DFT results

Mg2Cd4S3Se3 (P3m1) by HSE -> calculated smallest direct gap 2.010 eV
ordered Rb0.5Li0.5NbO3 (R3) by DFT-LDA (remark: doubtful: this method may have relaxed the cell to another structure than the given one) -> volume 15 Å³/atom